Crystal, Symmetry, Method, Orbital moment of the most magnetic atom in r2SCAN [μB]
orthorhombic TaFe7C, "Cmmm, No. 65", r2SCAN with spin-orbit coupling in second variation, 0.057
hexagonal Fe4C, "P6122, No. 178", r2SCAN with spin-orbit coupling in second variation, 0.063
rhombohedral ZrCo3, "R-3m, No. 166", r2SCAN with spin-orbit coupling in second variation, 0.097
FeNi7, P-6m2, r2SCAN with spin-orbit coupling in second variation, 0.044
trigonal Fe9C2, "P321, No. 150", r2SCAN with spin-orbit coupling in second variation, 0.067
tetragonal Fe9Pd9Pt8, "P4/m, No. 83", r2SCAN with spin-orbit coupling in second variation, 0.057
Hf4Fe7Co, P-3m1, r2SCAN with spin-orbit coupling in second variation, 0.058
hexagonal Mn4BiAs2, "P63/mmc, No. 194", r2SCAN with spin-orbit coupling in second variation, 0.047